Simulation summary

An O atom (bonded to 1 Ga and 2 Zn; 2.98 Å from the defect) at an O vacancy holding one H (charge -1; as H on metal; the missing O was bonded to 2 In and 2 Zn; nearest metals In at 1.5 Å, In at 2.1 Å, Zn at 2.5 Å, Zn at 2.6 Å and Ga at 3.9 Å) in low-density amorphous structure of InGaZnO4 at 5.24 grams per cubic centimetre was studied in LAK on r²SCAN geometries (remark: such values missed their lab check; a learned potential made the glass; metals trap two of the electrons, and in HSE06 such forms are almost never as stable as charge +1), where its nuclear quadrupole coupling constant C_Q of ¹⁷O equals 2.85 MHz.